Computed values

Task: estimate the ωB97X-D3(BJ) result for gaseous Ti(C5Me5)(OMe)3⁻ (doublet, anion of: trimethoxo(pentamethylcyclopentadienyl)titanium).
Answer: shortest Ti–C bond length (central atom to ligand) 2.359 angstrom, longest Ti(center)–C(ligand) distance 2.483 angstrom, shortest Ti–O bond length (central atom to ligand) 1.929 angstrom, longest Ti(center)–O(ligand) distance 1.946 angstrom, smallest C5Me5-Ti-O angle 114 degrees and largest C5Me5-Ti-O angle 123 degrees

Q: What does PBE0-D3(BJ) give for gaseous Ti(MeCp)F3?
A: The d_min(Ti-C), central atom to ligand is 2.347 angstrom, the largest Ti-C separation between central Ti and a ligand C is 2.388 angstrom, the Ti-F bond distance, center to ligand is 1.771 angstrom, the q(Ti) of the central atom, IAO is 1.65 e and the Bader charge of the central Ti atom is 2.29 e.

Q: What does ωB97X-D3(BJ) give for gaseous TiCpCl⁺ (doublet, cation of: chloro(cyclopentadienyl)titanium)?
A: The shortest Ti–C bond length (central atom to ligand) is 2.257 angstrom, the longest Ti(center)–C(ligand) distance is 2.323 angstrom, the interatomic distance d(Ti-Cl) is 2.180 angstrom and the Cl–Ti–Cp bond angle is 177 °.

Q: What does ωB97X-D3(BJ) give for gaseous TiCpBr3⁻ (doublet, anion of: tribromo(cyclopentadienyl)titanium)?
A: The shortest Ti–C bond length (central atom to ligand) is 2.318 angstrom, the longest Ti(center)–C(ligand) distance is 2.400 angstrom, the shortest Ti–Br bond length (central atom to ligand) is 2.473 angstrom, the longest Ti(center)–Br(ligand) distance is 2.497 angstrom, the narrowest Br–Ti–Br angle is 101 ° and the max. bond angle Br-Ti-Br is 103 °.

Q: What does ωB97X-D3(BJ) give for gaseous TiCp(OMe)2⁺ (singlet, cation of: (cyclopentadienyl)dimethoxotitanium)?
A: The shortest Ti–C bond length (central atom to ligand) is 2.299 angstrom, the longest Ti(center)–C(ligand) distance is 2.324 angstrom, the Ti–O interatomic distance (central atom to ligand) is 1.738 angstrom, the narrowest Cp-Ti-O angle is 122 °, the largest Cp(centroid)–Ti–O angle is 125 ° and the angle between two Ti–O bonds is 113 °.

Q: What does PBE0-D3(BJ) give for gaseous Ti(C5Me5)(NMe2)3?
A: The d_min(Ti-C), central atom to ligand is 2.387 angstrom, the largest Ti-C separation between central Ti and a ligand C is 2.459 angstrom, the Ti-N bond distance, center to ligand is 1.924 angstrom, the q(Ti) of the central atom, IAO is 1.30 e and the Bader charge of the central Ti atom is 2.04 e.

Task: estimate the ωB97X-D3(BJ) result for gaseous TiCp(OMe) (name: (cyclopentadienyl)(methoxo)titanium).
Answer: shortest Ti–C bond length (central atom to ligand) 2.332 angstrom, longest Ti(center)–C(ligand) distance 2.398 angstrom, interatomic distance d(Ti-O) 1.829 angstrom and Cp–Ti–O bond angle 178 °

Task: estimate the PBE0-D3(BJ) result for gaseous TiCp2I2.
Answer: d_min(Ti-C), central atom to ligand 2.337 angstrom, largest Ti-C separation between central Ti and a ligand C 2.395 angstrom, Ti-I bond distance, center to ligand 2.738 angstrom, q(Ti) of the central atom, IAO 1.05 e and Bader charge of the central Ti atom 1.73 e

Task: estimate the ωB97X-D3(BJ) result for gaseous Ti(vinyl)4 (name: tetravinyltitanium).
Answer: shortest Ti–C bond length (central atom to ligand) 2.041 angstrom, longest Ti(center)–C(ligand) distance 2.068 angstrom, narrowest C–Ti–C angle 107 ° and max. bond angle C-Ti-C 112 °

Task: estimate the ωB97X-D3(BJ) result for gaseous TiCp(NH2)3⁻ (doublet, anion of: triamido(cyclopentadienyl)titanium).
Answer: shortest Ti–C bond length (central atom to ligand) 2.402 angstrom, longest Ti(center)–C(ligand) distance 2.533 angstrom, Ti–N interatomic distance (central atom to ligand) 2.000 angstrom, narrowest Cp-Ti-N angle 108 °, largest Cp(centroid)–Ti–N angle 121 ° and narrowest N–Ti–N angle 89 °

Task: estimate the ωB97X-D3(BJ) result for gaseous TiCp2Me2⁻ (doublet, anion of: bis(cyclopentadienyl)dimethyltitanium).
Answer: shortest Ti–C bond length (central atom to ligand) 2.225 angstrom, longest Ti(center)–C(ligand) distance 2.452 angstrom, angle between two Ti–C bonds 85 °, smallest angle between the Ti–C and Ti–Cp vectors 107 °, ∠(C–Ti–Cp)_max 108 ° and Cp–Ti–Cp bond angle 133 °

Q: What does ωB97X-D3(BJ) give for gaseous TiCpMe2 (name: (cyclopentadienyl)dimethyltitanium)?
A: The shortest Ti–C bond length (central atom to ligand) is 2.106 angstrom, the longest Ti(center)–C(ligand) distance is 2.380 angstrom, the angle between two Ti–C bonds is 115 ° and the C–Ti–Cp bond angle is 122 °.